Q: What does r2SCAN+rVV10 with HSE06 band edges give for W on Cd's site in wurtzite CdS (P63mc) (in the growth that favours it most, with chemical potentials relative to the elements of 0 eV for W and -0.2 eV for Cd) (remark: not checked against measurements)?
A: The E_form at the VBM (q = +2) is 0.03 eV, the E_form at the VBM (q = +1) is 1.82 eV and the midgap formation energy is 2.26 eV.

Task: estimate the r2SCAN with HSE06 band edges result for C_{B} in cubic BAs (F-43m, cubic) (best-case growth conditions for incorporation, μ_C = 0 eV and μ_B = -0.24 eV with the elemental standard states as zero) (remark: the defect may not keep this charge in a larger cell; not checked against measurements).
Answer: E_form at the VBM (q = -1) 5.51 eV

Q: What does r2SCAN with HSE06 band edges give for Cr_{Zn} in wurtzite ZnO (P6_3mc, hexagonal) (best-case growth conditions for incorporation, μ_Cr = -1.46 eV and μ_Zn = 0 eV with the elemental standard states as zero) (remark: not checked against measurements)?
A: The E_form at the VBM (q = +2) is -2.55 eV, the E_form at the VBM (q = +1) is -0.77 eV and the midgap formation energy is -0.01 eV.

Task: estimate the r2SCAN with HSE06 band edges result for Ca_{Si} in alpha-Si3N4 (at the 6c position, 4 × N at ⟨d⟩ = 1.74 Å, under the growth limit most favourable to the dopant (Δμ_Ca = -2.39 eV, Δμ_Si = -1.6 eV, zero = pure element)) (remark: not converged with the cell's size; not checked against measurements).
Answer: E_form at the VBM (q = -2) 10.30 eV

Q: What does r2SCAN with HSE06 band edges give for B on O's site in rhombohedral BaTiO3 (R3m) (in the growth that favours it most, with chemical potentials relative to the elements of -0.75 eV for B and -4.62 eV for O) (remark: a lower state may be missing; not checked against measurements)?
A: The E_form at the VBM (q = +1) is 1.09 eV.

Task: estimate the r2SCAN with HSE06 band edges + a polaron self-interaction correction result for Al_{i} in monoclinic ZrO2 (P2_1/c, monoclinic) (dopant-favourable growth limit, μ_Al − μ_Al(elemental) = -0.49 eV) (remark: a lower state may be missing; not checked against measurements).
Answer: E_form at the VBM (q = +2) -4.71 eV

Q: What does r2SCAN with HSE06 band edges give for N_{i} in ordered Hf0.5Zr0.5O2 (P-1, triclinic) (ordered alloy, under the most favorable growth conditions for the defect, Δμ_N = -1.03 eV relative to the elemental phase) (remark: a lower state may be missing; the guest may have taken a host atom's site; not checked against measurements)?
A: The E_form at the VBM (q = -3) is 15.04 eV.

Task: estimate the r2SCAN with HSE06 band edges result for Si_{Be} in wurtzite BeO (P6_3mc, hexagonal) (best-case growth conditions for incorporation, μ_Si = 0 eV and μ_Be = -1.37 eV with the elemental standard states as zero) (remark: not checked against measurements).
Answer: E_form at the VBM (q = +1) -0.10 eV, E_form at the VBM (q = 0) 6.35 eV, E_form at the VBM (q = -1) 14.40 eV and E_form at the VBM (q = -2) 22.18 eV

Q: What does r2SCAN+rVV10 with HSE06 band edges + a hydrogenic model with r2SCAN's band mass give for Ge on In's site in zinc-blende InSb (F-43m) (in the growth that favours it most, with chemical potentials relative to the elements of 0 eV for Ge and -0.41 eV for In) (remark: an unsure finite-size correction; not checked against measurements)?
A: The E_form at the VBM (q = 0) is 0.60 eV.

Q: What does r2SCAN+rVV10 with HSE06 band edges give for B on Zn's site in cubic ZnTe (in the growth that favours it most, with chemical potentials relative to the elements of 0 eV for B and -1.07 eV for Zn) (remark: not checked against measurements)?
A: The E_form at the VBM (q = +1) is 0.90 eV, the E_form at the VBM (q = -1) is 4.31 eV, the E_form at the VBM (q = -2) is 6.75 eV, the E_form at the VBM (q = -3) is 9.35 eV and the midgap formation energy is 2.07 eV.

Q: What does r2SCAN with HSE06 band edges give for Co_{Al} in zinc-blende AlAs (best-case growth conditions for incorporation, μ_Co = -0.17 eV and μ_Al = -0.91 eV with the elemental standard states as zero) (remark: the defect may not keep this charge in a larger cell; not checked against measurements)?
A: The E_form at the VBM (q = +1) is 1.67 eV.

Q: What does r2SCAN with HSE06 band edges give for S_{N} in w-InN (for atomic reservoirs at Δμ(S) = -1.41 eV and Δμ(N) = -0.2 eV, zero being the pure element) (remark: an unsure finite-size correction; not converged with the cell's size; not checked against measurements)?
A: The E_form at the VBM (q = +1) is -1.00 eV and the midgap formation energy is -0.66 eV.

Q: What does HSE06 hybrid DFT give for Au_{Si} in sinoite (Si2ON2) (μ_i = μ_i(pure element) for every species) (remark: not checked against measurements)?
A: The E_form at the VBM (q = -3) is 20.70 eV.

Task: estimate the r2SCAN with HSE06 band edges result for Cu_{i} in 3C-SiC (dopant-favourable growth limit, μ_Cu − μ_Cu(elemental) = 0 eV) (remark: a lower state may be missing; not checked against measurements).
Answer: E_form at the VBM (q = +1) 3.12 eV and midgap formation energy 4.23 eV

Q: What does r2SCAN with HSE06 band edges give for Cl_{i} in cubic Sc2O3 (dopant-favourable growth limit, μ_Cl − μ_Cl(elemental) = -1.2 eV) (remark: a lower state may be missing; not checked against measurements)?
A: The E_form at the VBM (q = +2) is 2.86 eV, the E_form at the VBM (q = +1) is 3.47 eV, the E_form at the VBM (q = 0) is 5.37 eV, the E_form at the VBM (q = -1) is 7.18 eV and the midgap formation energy is 4.34 eV.

Q: What does r2SCAN+rVV10 with HSE06 band edges give for F_{Se} in GeAsSe (Pnna, orthorhombic) (best-case growth conditions for incorporation, μ_F = -3.33 eV and μ_Se = -0.5 eV with the elemental standard states as zero) (remark: not checked against measurements)?
A: The E_form at the VBM (q = +1) is 0.29 eV, the E_form at the VBM (q = 0) is 1.46 eV, the E_form at the VBM (q = -1) is 2.67 eV and the midgap formation energy is 1.42 eV.

Q: What does HSE06 hybrid DFT give for W_{C} in diamond (C) (μ_i = μ_i(pure element) for every species) (remark: not converged with the cell's size; a hybrid suits this metal reservoir poorly; not checked against measurements)?
A: The E_form at the VBM (q = -1) is 17.82 eV.

Task: estimate the r2SCAN with HSE06 band edges + a polaron self-interaction correction result for Ga_{Hf} in zircon-type HfSiO4 (best-case growth conditions for incorporation, μ_Ga = -3.57 eV and μ_Hf = -9.45 eV with the elemental standard states as zero) (remark: not checked against measurements).
Answer: E_form at the VBM (q = 0) 3.33 eV

Q: What does r2SCAN with HSE06 band edges give for C_{N} in ordered Ga0.125Al0.875N (Cm, monoclinic) (ordered alloy, lattice site 2a, coordination shell Al ×3, Ga ×1 at avg. 1.91 Å, best-case growth for forming this defect, Δμ(C) = 0 eV, Δμ(N) = -1.3 eV w.r.t. the pure elements) (remark: an unsure finite-size correction; not checked against measurements)?
A: The E_form at the VBM (q = +5) is 2.68 eV and the E_form at the VBM (q = +4) is 2.70 eV.

Task: estimate the r2SCAN with HSE06 band edges result for Sb_{As} in CuAu-ordered Ga0.5Al0.5As (ordered alloy, at the chemical-potential limit that minimizes the defect formation energy, μ_Sb = 0 eV and μ_As = -0.43 eV referenced to the elements) (remark: not checked against measurements).
Answer: E_form at the VBM (q = 0) 0.39 eV and midgap formation energy 0.39 eV

Task: estimate the r2SCAN+rVV10 with HSE06 band edges result for Sr on W's site in 2H-WSe2 (P63/mmc) (in the growth that favours it most, with chemical potentials relative to the elements of -4.74 eV for Sr and -1.83 eV for W) (remark: not checked against measurements).
Answer: E_form at the VBM (q = 0) 5.60 eV and E_form at the VBM (q = -2) 6.94 eV

Q: What does r2SCAN with HSE06 band edges give for Ni_{i} in ordered Sc0.125Al0.875N (Cm, monoclinic) (ordered alloy, under the most favorable growth conditions for the defect, Δμ_Ni = 0 eV relative to the elemental phase) (remark: a lower state may be missing; the defect may not keep this charge in a larger cell; an unsure finite-size correction; not checked against measurements)?
A: The E_form at the VBM (q = +4) is -0.70 eV.

Task: estimate the r2SCAN+rVV10 with HSE06 band edges result for Cu_{i} in 2H-MoTe2 (dopant-favourable growth limit, μ_Cu − μ_Cu(elemental) = 0 eV) (remark: a lower state may be missing; not checked against measurements).
Answer: E_form at the VBM (q = +1) 0.35 eV, E_form at the VBM (q = -1) 2.86 eV and midgap formation energy 0.94 eV

Task: estimate the r2SCAN with HSE06 band edges result for P on O's site in rutile GeO2 (P42/mnm) (with chemical potentials relative to the elements of 0 eV for P and 0 eV for O) (remark: an unsure finite-size correction; not checked against measurements).
Answer: E_form at the VBM (q = +5) -3.70 eV, E_form at the VBM (q = +4) -1.26 eV and E_form at the VBM (q = +3) 0.07 eV